## trigonal Sr<sub>3</sub>HfGe<sub>2</sub>O<sub>9</sub> (P-3m1, trigonal), P<sub>O</sub> defect (next to 1 Ge and 1 Hf), 1 of 27 replaced
HSE results
theoretical maximum bandgap in the neighbourhood of the Fermi energy: 1.873 eV
theoretical energy separation between the highest filled and lowest empty states: 1.873 eV
net spin magnetization integrated over the cell: 1 μB
highest spin moment of any atom: 0.383 μB